Computed values

When Ca3MnC4 (C2/m) is calculated with r2SCAN, the ΔHf is -0.1 eV per atom.
We ran optPBE-vdW on tetragonal Rb2Mg2AsSb (P4mm) and found that its min. optical phonon freq. at Γ (imag. as negative) is 64.08 cm-1.
When Sr2SbBr (P4/mmm) is calculated with PBEsol, the B0 is 31 GPa.
When rhombohedral ZrV2C2 (R-3m) is calculated with r2SCAN, the computed band gap is 0.0 eV.
We ran PET-MAD-S 1.6 (machine-learned potential) on cubic magnesium hexafluorostannate (MgSnF6) (Fm-3m) (remark: without LO-TO splitting) and found that its top zone-centre optical mode is 664 cm-1.
When tetragonal TiRh2Al (I4/mmm) is calculated with PBEsol, the computed band gap is 0.0 eV.
When AlB2N3 (P3m1) (at 10 GPa) is calculated with PET-OMat-S (machine-learned potential), the lattice thermal conductivity at 300 K, averaged over x, y and z is 132.4 W/(m K), the lattice thermal conductivity perpendicular to the c axis at 300 K is 151.9 W/(m K), the phonon thermal conductivity along the c-axis at 300 K is 93.56 W/(m K) and the isotopically pure lattice thermal conductivity κ_pure at 300 K, averaged over x, y and z is 143.2 W/(m K).
When tetragonal MoCo (P4/mmm) (keeping the MoIr lattice) is calculated with optB88-vdW (remark: without LO-TO splitting), the top zone-centre optical mode is 114 cm-1.
When KZnAs (P63/mmc) is calculated with LDA, the ΔHf is -0.5 eV per atom.
When tetragonal WPtAg (P4/nmm) ((001)-plane biaxial strain: -2.4%) is calculated with PET-OMat-S (machine-learned potential), the min. optical phonon freq. at Γ (imag. as negative) is 40.61 cm-1.
We ran HSE06+D3(BJ) on rhombohedral Sn2SiSe6 (R-3) and found that its volume per atom is 23 Å³/atom.
When tetragonal Y2LuInO (P4/mmm) is calculated with r2SCAN, the electronic density of states near the Fermi level (within about 0.2 eV) is 0.618 states/eV per atom, the free-carrier plasma energy averaged over all directions is 3.917 eV, the ħω_p,ab is 4.025 eV, the unscreened plasma frequency along c is 3.691 eV, the ρ0λ averaged over transport directions is 14.35 10⁻¹⁶ Ω m² and the bulk resistivity × MFP, basal plane is 13.69 10⁻¹⁶ Ω m².
When ZrGaAl2 (I4/mmm) is calculated with r2SCAN, the volume per atom is 17 Å³/atom.
When Hf3IrAl3Si2 (P-62m) is calculated with PBEsol (remark: without LO-TO splitting), the top zone-centre optical mode is 411 cm-1.
When rhombohedral BaGa (R-3m) is calculated with PET-OMat-S (machine-learned potential) (remark: without LO-TO splitting), the top zone-centre optical mode is 194 cm-1.
We ran r2SCAN on rhombohedral Mg2AlGa3O8 (R-3m) and found that its elastic stiffness constant C13 is 102.0 GPa, its elastic stiffness constant C33 is 356.7 GPa, its elastic stiffness constant C44 is 79.37 GPa, its ν (Hill average) is 0.294, its polycrystalline longitudinal sound velocity is 8.007 km s⁻¹ and its isotropic aggregate VS is 4.321 km s⁻¹.
We ran r2SCAN+D3(BJ) on AgGaGeO4 (I-4) and found that its average ε∞ is 3.356 and its directionally averaged long-wavelength refractive index is 1.832.
When orthorhombic AuS2Cl (C2221) is calculated with r2SCAN+D4 (remark: without LO-TO splitting), the top zone-centre optical mode is 649 cm-1.
We ran PBEsol on rhombohedral ZrInSeS (R3m) and found that its a is 3.587 angstrom, its unit-cell parameter c is 24.36 angstrom, its mass per unit volume is 5.818 g cm⁻³ and its average nearest-neighbour interatomic distance is 2.738 angstrom.
In experiments on unstrained TiN (rock-salt (B1), Fm-3m), the band gap is 0 eV (a metal, no gap). We ran HSE06 on rock salt titanium mononitride (Fm-3m) ((111)-plane biaxial strain: -2%) and found that its computed band gap is 0.0 eV.
When tetragonal ZrNbSn (I4/mmm) is calculated with HSE06, the min. optical phonon freq. at Γ (imag. as negative) is 91.08 cm-1.
We ran PBEsol on tetragonal Hf4ZrN4 (I4/m) and found that its electronic density of states near the Fermi level (within about 0.2 eV) is 0.428 states/eV per atom, its G_VRH is 129.7 GPa, its polycrystalline Young's modulus (Hill) is 329.5 GPa, its elastic stiffness constant C11 is 430.2 GPa, its elastic stiffness constant C12 is 125.8 GPa and its elastic stiffness constant C13 is 152.7 GPa.
When tetragonal Cu5AuIn2 (I4/mmm) is calculated with PET-OMAD-S (machine-learned potential) (remark: without LO-TO splitting), the top zone-centre optical mode is 218 cm-1.
We ran PET-OMat-S (machine-learned potential) on Cu3Au-type VPt3 (ε = +2% along [111], all other strain components zero) and found that its strain energy is 6.828 meV per atom and its uniaxial stress σ (positive in tension) is 7.247 GPa.